First-principles data

When the (110) surface of TiCoCuAl [P4mm] (7.9 Å film) is calculated with RPBE, the density of states within about 0.2 eV of the Fermi level is 0.753 states/eV per atom.

We ran DFT-PBEsol on a (001)-oriented surface of InSc2N3 [Immm, orthorhombic] (film thickness 14.4 Å) and found that its calculated band gap is 0.31 eV.

We ran DFT-PBEsol on Ca2SrAsBr3 [P4/mmm, tetragonal] and found that its formation energy is -1.90 eV per atom.

When a film, in (10-10) orientation, of Ti (about 14 Å thick, with tantalum in place of the outermost titanium) is calculated with DFT-PBEsol, the magnetic moment is 0.01 μB per atom.

When a (100)-oriented surface of tetragonal TiSrO3 [I4/mcm, tetragonal] (film thickness 11.1 Å) is calculated with MACE-MPA-0+D3(BJ) (machine-learned potential), the surface energy is 1.30 J/m².

When a 2D sheet of SnGeSb4Se4Te4 [Cm, monoclinic] (thickness 1 layer) is calculated with r2SCAN+rVV10 (remark: doubtful), the electron affinity is 4.81 eV.

When a film, in (110) orientation, of CdAgLi2 (about 9 Å thick, with gold in place of the outermost silver) is calculated with DFT-PBEsol, the mean distance to the nearest neighbour is 2.717 Å, the height between the outermost atoms is 7.396 Å and the distance from a replaced site to the nearest atom of the rest of the film is 2.652 Å.

When Cu4SO [P-43m, cubic] is calculated with DFT-PBE, the bulk modulus is 86 GPa.

When a neutral nickel vacancy in Ni2CoRuSi8 [P4/mmm, tetragonal] (24-atom simulation cell, with respect to the elemental phases) is calculated with DFT-PBE, the formation energy is 2.16 eV.

We ran DFT (LDA) on a neutral carbon-on-molybdenum antisite in MoSiC2 [R3m, rhombohedral] (28-atom simulation cell, with respect to the elemental phases) (remark: doubtful: it includes the strain energy of another functional's geometry) and found that its formation energy is 2.23 eV.

We ran DFT-r2SCAN on the (010) surface of MgCd4STe4 [Cm] (6.9 Å film) and found that its electron affinity is 3.58 eV.

We ran vdW-DF-cx on a sheet of BiSbSe2Te [C2/m] (1 layer) and found that its electron affinity is 4.75 eV.